First-principles data

Crystal	System	Method	Remark	net Bader charge on the Zn atom involved in the reaction at the transition state [e]	net Bader charge on the S atom involved in the reaction at the transition state [e]	net Bader charge on the Cl atom involved in the reaction at the transition state [e]	net Bader charge on the H atom involved in the reaction at the transition state [e]
bare zinc-blende ZnS(110)	etch step HCl(g) → Cl (on 1 Zn) + H (on 1 S), with the surface's Zn-S parted (HCl splitting its H-Cl bond, starting over Zn and S), 1.22 nm² cell	r2SCAN+rVV10	charges from the smooth valence density	0.98	-0.83	-0.53	0.29